Calculations on the Ni-decorated Σ7(321)/[$\bar{1}$11] STGB in fcc-Cu (solute coverage 1.05 atoms/nm²) with RPBE (remark: the same calculation in r2SCAN missed its lab check; the solute's site lies off the boundary plane) yield a segregation energy from its most stable site in bulk Cu (negative if bound) (most stable site) of 0.01 eV.